Simulation summary

ZrO₂ in the tetragonal P42/nmc structure with Gd replacing 6.25% of the cations, charge-balanced by vacancies on 1.56% of the O sites, coherent with the (111) plane of the polar phase at 0% biaxial strain, in its own most stable orientation, one SQS supercell (Zr₃₀Gd₂O₆₃); r2SCAN meta-GGA (remark: not checked against measurements); ε∞ (mean) 5.01
interstitial H at the coincidence interface of Al-terminated θ-CuAl2(001) with two sheets of graphene, one solute per 1.08 nm² of interface, 3:20 surface-cell match, rotation angle 15°, graphene under 3.5% and -0.4% in-plane strain; r2SCAN+rVV10 (remark: not checked against measurements; an idealized interface, with no sites tried inside the graphene); energy to move a solute from an interstitial site in bulk CuAl₂ to the CuAl₂ fracture surface (negative if bound) -0.49 eV
P at the Σ7 (321)[-111] symmetric tilt grain boundary in fcc Rh, most stable site, one solute atom per 0.81 nm²; r2SCAN meta-GGA; distance from the P solute to the nearest Rh atom 2.24 angstrom; q_Bader of the P solute 0.15 e; V_Vor(P solute) 10.7 Å3
gas-phase reaction Si(CH2tBu)F3 → SiF3 + CH2tBu; PBE0-D3(BJ); reaction enthalpy for bond cleavage at 298 K 396.8 kJ/mol; reaction entropy at 298 K and 1 bar 193 J/(mol K)
NiB (space group Cmcm); DFT (PBEsol) (remark: not checked against measurements); ballistic conductance per unit area across the (001) plane 0.859 ×10¹⁵ S/m²; ballistic conductance per unit area across the (100) plane 0.581 ×10¹⁵ S/m²; ballistic conductance per unit area across the (010) plane 0.706 ×10¹⁵ S/m²; ballistic conductance per unit area across the (110) plane 0.600 ×10¹⁵ S/m²; ballistic conductance per unit area across the (101) plane 0.684 ×10¹⁵ S/m²; ballistic conductance per unit area across the (011) plane 0.807 ×10¹⁵ S/m²
a-InGaZnO (In:Ga:Zn = 4:2:3), O atom (of a hydroxyl; neighbours Zn at 2.01 Å (which has 4 O), Zn at 2.05 Å (5 O), In at 2.25 Å (4 O); H at 0.978 Å; 0.98 Å from the defect) at interstitial H (charge -1; as a hydroxyl; nearest metals Zn at 2.3 Å, Ga at 2.5 Å, Zn at 2.6 Å, In at 2.8 Å and Zn at 2.9 Å); r2SCAN ΔSCF (remark: a learned potential made the glass; it may ionize in a larger cell; metals trap two of the electrons, and in HSE06 such forms are almost never as stable as charge +1; includes a lasting rearrangement of the glass; without the cell's charged background, about 0.2 eV higher per unit of positive charge); O 1s XPS binding energy shift vs. the mean over O atoms in the defect-free film 0.90 eV
beta-Si₃N₄ (space group P6₃/m), C–C complex (C_Si–C_Si), q = -4, point group C1, approximately Cs; HSE06 at r2SCAN's lattice (remark: the structure may be metastable in r2SCAN; further local modes may be missing); shortest C–N bond length at the defect 1.185 angstrom; C-C bond distance at the defect site 1.307 angstrom
gas-phase reaction GeH3(iPr) → GeH2 + C3H8; transition-state theory on ωB97M-V//PBE0-D3(BJ) (remark: not checked against measurements); log10(k∞/s⁻¹) at 200 °C -14.4; log10(k∞/s⁻¹) at 300 °C -9.5; log10(k∞/s⁻¹) at 400 °C -6.0
vacant O site near the interface of the HfO₂/SiO₂ stack on the (001) face of Si, 2.2 Å into the amorphous SiO2 from interface 1, the upper (001) face of Si against SiO2, at a site bonded to 2 Si, Fermi level at the VBM of Si, against O2 molecules; HSE06 hybrid DFT (remark: one site in one model; not converged with the cell's size; not checked against measurements); formation energy of the defect with charge q = +2 7.30 eV; formation energy of the defect with charge q = +1 6.42 eV
amorphous InGaZnO4 of low density (5.53 g/cm³), In atom (bonded to 6 O at 2.06 to 2.46 Å), defect-free, quenched sample 2; LAK on r2SCAN geometries (remark: such values missed their lab check, which had only other elements; a learned potential made the glass; the sign means little, as η is near 1); ¹¹⁵In NQCC (C_Q) 228 MHz
MgO:Be (rock salt, 1 Be_Mg in 16 f.u.), (111) film at -2% biaxial strain, space group Cm, pseudocubic axes a ≤ b ≤ c; DFT (PBEsol) (remark: not checked against measurements); a 4.151 angstrom; cell parameter along the b axis 4.151 angstrom; c-axis length 4.163 angstrom; cell volume per formula unit 17.92 Å3; maximum absolute deviation of the lattice angles α, β, γ from 90° 1.3 °
amorphous Al₂O₃ with 7.2 OH/nm², reaction C6H5O* + H* → phenol at a full inhibitor layer of phenol (bound by phenol + OH* → C6H5O* + H2O; 3.6 per nm²), in-plane cell area 1.11 nm²; transition-state theory on r2SCAN+rVV10 (remark: this method missed its lab check on layers' densities and losses; one patch of a glass that a learned potential made; the loss may only thin the layer; the slab has a lower form); lg(r_net / s⁻¹) per site, competing pathways excluded, T = 150 °C 4.7; lg(r_net / s⁻¹) per site, competing pathways excluded, T = 250 °C 7.2; lg(r_net / s⁻¹) per site, competing pathways excluded, T = 350 °C 8.6; lg(r_net / s⁻¹) per site, competing pathways excluded, T = 450 °C 9.3